formula & symmetry & system & functional & mean F–Ga distance (defect F to 2 Ga neighbours) [Å] \\
\hline
wurtzite GaN & P63mc & Sn on Ga's site next to interstitial F, charge 0, Cs symmetry & RPBE at r2SCAN's lattice & 2.032 \\